DFT results

| Crystal | Space group | System | Theory | Remark | Result |
|---|---|---|---|---|---|
| HfZrPdS6 | P1 | +1% biaxial strain in the (010) plane | r²SCAN | doubtful | electron effective mass 0.59 m0 |
| V4Fe4Zn3Cu | I4mm, No. 107 | - | PBEsol | - | density of states within about 0.4 eV of the Fermi energy 0.698 states/eV per atom; spin polarisation near the Fermi level -0.27 %; maximum local spin moment 0.258 μB |
| TiZnMg2 | P4/mmm | - | HSE06 | - | E_f 0.07 eV atom⁻¹ |
| WTa3Se8 | P-6m2 | - | SCAN | - | density of states within about 0.4 eV of the Fermi energy 0.494 states/eV per atom |
| ZrGeSi2O8 | Pm, No. 6 | - | LAK | - | hole eff. mass (directional harmonic avg.) 1.703 m0 |
| Cd7ZnSeTe7 | R3m, No. 160 | -1% (0001) biaxial strain | Stillinger-Weber (force field) | - | volume per atom 32.0 Å³/atom |
| K2MnBr4 | I4/mmm, No. 139 | at the lattice parameters of Rb2MnBr4 | PBEsol | - | bulk modulus B 14 GPa |
| MgV5O12 | C2 | +1% uniaxial strain along [100] | PBEsol | - | density of states within about 0.4 eV of the Fermi energy 0.372 states/eV per atom; spin polarisation near the Fermi level 50.34 %; maximum local spin moment 1.384 μB; strain energy 0.314 meV per atom; axial stress under uniaxial loading (tensile positive) 0.784 GPa |
| SrCa5Pt3Li3 | Cm | at 0.5 GPa | HSE06 | doubtful: the average over energy may be far from the value at the Fermi level itself, and can even change the other way | density of states within about 0.4 eV of the Fermi energy 0.455 states/eV per atom |
| chalcopyrite CuBSe2 | - | - | PET-OMAD-S (machine-learned potential) | - | volume per atom 16.5 Å³/atom |
| InGa2Al3As6 | P3m1, No. 156 | -0.8% [11-20] uniaxial strain | optB86b-vdW | doubtful: the cell may not be fully relaxed | calculated lowest direct bandgap 0.512 eV |
| SiS2 (silicon disulfide) | P21/c, No. 14 | at the lattice parameters of GeS2 | r²SCAN+rVV10 | - | average nearest-neighbour interatomic distance 2.141 angstrom; average of the 4 shortest interatomic distances from the Si site 2.147 angstrom |
| Li2SiS2Se | Imm2 | - | PET-OMAD-S (machine-learned potential) | - | lowest Γ-point phonon frequency excluding acoustic modes (imaginary reported as negative) 94.46 cm⁻¹ |
| Sc3CuPd | P2/m, No. 10 | - | r²SCAN | - | volume per atom 20.1 Å³/atom |
| Ga2Al4P3As3 | P3m1, No. 156 | - | PBEsol+D3(BJ) | - | volume per atom 21.4 Å³/atom |
| Fe7InCN | P4/nmm, No. 129 | - | HSE06 | - | magnetization M 1.86 μB/atom |
| Au6Sn2Bi3Sb | Amm2, No. 38 | - | PBEsol | - | volume per atom 23.8 Å³/atom |
| RhGe2 | Fm-3m, No. 225 | - | AM05 | - | elastic stiffness coefficient c44 23.13 GPa; VRH Poisson's ratio 0.431; longitudinal sound velocity v_l (polycrystalline) 4.546 km s⁻¹; transverse wave speed c_T in a polycrystalline solid 1.584 km s⁻¹; Debye temperature derived from elastic moduli 209.6 K |
| Rh3PtAl4 | R-3m, No. 166 | - | vdW-DF-cx | - | calculated band gap E_g 0.00 eV |
| Rb2CaSe2O8 | R-3m | -0.75% biaxial strain in the (0001) plane | PBEsol | - | calculated band gap E_g 3.65 eV |
| MoRuCo2 | I4/mmm, No. 139 | at the lattice parameters of TaRuCo2 | r²SCAN | - | magnetization M 0.77 μB/atom |
| TaNbNiAl | F-43m | on the lattice of TaMoNiAl | PET-OMat-S (machine-learned potential) | - | G_Hill 29.98 GPa; polycrystalline Young's modulus (Hill) 85.39 GPa; elastic stiffness coefficient c11 214.4 GPa; elastic stiffness coefficient c12 174.2 GPa; elastic stiffness coefficient c44 39.24 GPa; VRH Poisson's ratio 0.424 |
| MnZn2InN | P4/mmm, No. 123 | - | r²SCAN | - | volume per atom 14.9 Å³/atom |
| FePtPdMn | I-4m2, No. 119 | - | PET-OMat-S (machine-learned potential) | - | volume per atom 14.4 Å³/atom |
| TaSiC2 | P3m1, No. 156 | - | MS2 | doubtful: it includes the strain energy of another functional's geometry | E_f 0.12 eV atom⁻¹ |
| Mn6CN2 | P-31m, No. 162 | - | PBEsol | - | bulk modulus B 249 GPa |
| Ni3Ir2PtCu9 | Cm, No. 8 | - | PET-OMat-S (machine-learned potential) | without LO-TO splitting | highest phonon wavenumber at q = 0 (without LO–TO splitting) 261 cm⁻¹ |
| HfSe3 (hafnium triselenide) | Cmcm, No. 63 | +0.5% (010) biaxial strain | HSE06+D3 | - | cell parameter a 5.392 angstrom; lattice constant b 19.28 angstrom; c-axis lattice parameter 3.729 angstrom; crystallographic density D_x 7.116 g/cm³; average nearest-neighbour interatomic distance 2.522 angstrom; shortest center-to-vertex distance in the Hf coordination polyhedron 2.699 angstrom |
| Y3CoGaS7 | P63, No. 173 | FM state | PBEsol | - | maximum local spin moment 0.773 μB |
| HfZr2Pt4Bi4 | I-42m, No. 121 | at the lattice parameters of HfZr2Pt4Sb4 | HSEsol | - | calculated band gap E_g 0.76 eV |
| Th2ZrO6 | P-3m1, No. 164 | - | PBEsol | - | G_Hill 96.32 GPa; polycrystalline Young's modulus (Hill) 250.8 GPa; elastic stiffness coefficient c11 329.1 GPa; elastic stiffness coefficient c12 147.8 GPa; elastic stiffness coefficient c13 159.0 GPa |
| CdMg7S6Se2 | P3m1, No. 156 | - | LDA | - | hole eff. mass (directional harmonic avg.) 0.619 m0 |